Crystal & Case & Method & Remark & Result \\
\hline
CsCl-type ScAl & - & rev-vdW-DF2 & - & relative energy of a competing Cmcm phase (this structure = 0) 0.047 eV/atom \\
unsupported 8-cation-layer ZrO$_2$ (100) slab cleaved from the tetragonal P42/nmc phase & indexed on a 3.6 × 3.6 × 5.2 Å cell, with 1 HCl taken up on each face per 37 Å² cell & r²SCAN on r²SCAN+rVV10 geometries & not checked against measurements & surface energy σ (mean of both faces, relative to the crystal and free HCl at 0 K) 0.54 J m-2; energy measured from the monoclinic (P21/c) bulk and a reservoir of free HCl at 0 K 237.5 meV per cation; E$_{rel}$ of the parent crystal (reference: bulk monoclinic P21/c) 79.8 meV per cation \\